DFT results

r2SCAN meta-GGA gives Ba2O8Si3 [P2_1/c] a first moment of the normalized barium partial phonon density of states of 96 cm⁻¹, a first moment of the normalized silicon partial phonon density of states of 594 cm⁻¹ and a first moment of the normalized oxygen partial phonon density of states of 488 cm⁻¹. r2SCAN+rVV10 predicts that SrLaAsTe [R3m] has a first moment of the normalized strontium partial phonon density of states of 112 cm⁻¹, a first moment of the normalized lanthanum partial phonon density of states of 106 cm⁻¹, a first moment of the normalized arsenic partial phonon density of states of 136 cm⁻¹ and a first moment of the normalized tellurium partial phonon density of states of 95 cm⁻¹. r2SCAN+U predicts that La3Ni2O6 [I4/mmm] has a phonon band centre of 269 cm⁻¹, a Debye temperature from the first moment of the phonon density of states of 516 K, a maximum phonon gap width Δω_max of 0 cm⁻¹, a vibrational energy at 0 K of 50.0 meV per atom and a specific heat at constant volume at 298 K of 0.371 kJ/(kg K). r2SCAN meta-GGA gives La2S5Sn [Pbam] a phonon band centre of 181 cm⁻¹, a Debye temperature from the first moment of the phonon density of states of 348 K, a maximum phonon gap width Δω_max of 0 cm⁻¹, a vibrational energy at 0 K of 33.7 meV per atom and a specific heat at constant volume at 298 K of 0.333 kJ/(kg K). r2SCAN meta-GGA predicts that CuRu2O6 [P42/mnm] has a first moment of the normalized copper partial phonon density of states of 213 cm⁻¹, a first moment of the normalized ruthenium partial phonon density of states of 252 cm⁻¹ and a first moment of the normalized oxygen partial phonon density of states of 441 cm⁻¹. r2SCAN meta-GGA predicts that GeO6SeSr [P312] has a first moment of the normalized strontium partial phonon density of states of 133 cm⁻¹, a first moment of the normalized germanium partial phonon density of states of 287 cm⁻¹, a first moment of the normalized selenium partial phonon density of states of 334 cm⁻¹ and a first moment of the normalized oxygen partial phonon density of states of 494 cm⁻¹. r2SCAN meta-GGA gives Nd2Ti2O5S2 [I4/mmm] a first moment of the normalized neodymium partial phonon density of states of 138 cm⁻¹, a first moment of the normalized titanium partial phonon density of states of 296 cm⁻¹, a first moment of the normalized oxygen partial phonon density of states of 394 cm⁻¹ and a first moment of the normalized sulfur partial phonon density of states of 252 cm⁻¹. r2SCAN meta-GGA predicts that N3SbSc4 [P6_3/mmc] has a first moment of the normalized scandium partial phonon density of states of 264 cm⁻¹, a first moment of the normalized antimony partial phonon density of states of 120 cm⁻¹ and a first moment of the normalized nitrogen partial phonon density of states of 456 cm⁻¹. r2SCAN meta-GGA gives CsBi(SeO4)2 [R-3] a first moment of the normalized cesium partial phonon density of states of 52 cm⁻¹, a first moment of the normalized bismuth partial phonon density of states of 88 cm⁻¹, a first moment of the normalized selenium partial phonon density of states of 325 cm⁻¹ and a first moment of the normalized oxygen partial phonon density of states of 411 cm⁻¹. r2SCAN meta-GGA predicts that K6O5Pb2 [P-1] has a first moment of the normalized potassium partial phonon density of states of 130 cm⁻¹, a first moment of the normalized lead partial phonon density of states of 92 cm⁻¹ and a first moment of the normalized oxygen partial phonon density of states of 310 cm⁻¹. r2SCAN meta-GGA predicts that Cu3O6Pt [R3] has a phonon band centre of 354 cm⁻¹, a Debye temperature from the first moment of the phonon density of states of 679 K, a maximum phonon gap width Δω_max of 0 cm⁻¹, a vibrational energy at 0 K of 65.8 meV per atom and a specific heat at constant volume at 298 K of 0.399 kJ/(kg K). r2SCAN meta-GGA predicts that monoclinic ErLiO2 has a first moment of the normalized lithium partial phonon density of states of 377 cm⁻¹, a first moment of the normalized erbium partial phonon density of states of 148 cm⁻¹ and a first moment of the normalized oxygen partial phonon density of states of 404 cm⁻¹. r2SCAN+rVV10 predicts that GeInSe3 [P-31m] has a first moment of the normalized indium partial phonon density of states of 106 cm⁻¹, a first moment of the normalized germanium partial phonon density of states of 209 cm⁻¹ and a first moment of the normalized selenium partial phonon density of states of 142 cm⁻¹. r2SCAN+rVV10 gives SnGeO3 [R-3] a first moment of the normalized tin partial phonon density of states of 138 cm⁻¹, a first moment of the normalized germanium partial phonon density of states of 289 cm⁻¹ and a first moment of the normalized oxygen partial phonon density of states of 483 cm⁻¹. r2SCAN meta-GGA predicts that Mg6S8Zr [Fm-3m] has a first moment of the normalized magnesium partial phonon density of states of 214 cm⁻¹, a first moment of the normalized zirconium partial phonon density of states of 152 cm⁻¹ and a first moment of the normalized sulfur partial phonon density of states of 234 cm⁻¹. r2SCAN meta-GGA predicts that Ba3Cr2S6 [R-3c] has a first moment of the normalized barium partial phonon density of states of 88 cm⁻¹, a first moment of the normalized chromium partial phonon density of states of 207 cm⁻¹ and a first moment of the normalized sulfur partial phonon density of states of 221 cm⁻¹.